In2Ga2AlSb5 [R3m] was studied in DFT-LDA, where its average volume per atom equals 30.3 Å3/atom.

Within GGA-PBEsol, HgZn5Se6 [C222] is found to have a theoretical bandgap energy of 0.75 eV.

Be2SnSiP4 [I-4] (+3% biaxial strain in the (001) plane, other dimensions held) was studied in GGA-PBEsol (remark: doubtful), where its average ε_∞ equals 10.66 and its directionally averaged long-wavelength refractive index equals 3.265.

Within mBJ, CsGaC2S6 [R-3] is found to have a harmonic mean of the directional hole effective masses of 1.789 m0.

Al2Ir [Pmmm] was studied in GGA-PBEsol, where its ρ_calc equals 9.640 g/cc, its average nearest-neighbor distance ⟨d_NN⟩ equals 2.611 Å, its length of lattice vector a equals 2.908 Å, its b lattice parameter equals 3.542 Å, its lattice constant c equals 8.234 Å and its mean bond length between the Ir site and its 12 nearest neighbours equals 2.718 Å.

strontium titanium trioxide [P2_1/m] was studied in r2SCAN+D3(BJ)-ATM, where its theoretical bandgap energy equals 4.52 eV. As measured, SrTiO3 (perovskite) has a band gap of 3.2 eV (approximate value).

Within GGA-PBEsol, GaAl3BP5 [R3m] (+2% biaxial strain in the (0001) plane, other dimensions held) is found to have a lowest optical-branch frequency at the BZ center (negative for an imaginary mode) of 66.57 cm^-1.

Within GGA-PBEsol, TiCu2Si [F-43m] is found to have a Debye temperature Θ_D from the average sound velocity of 313.4 K.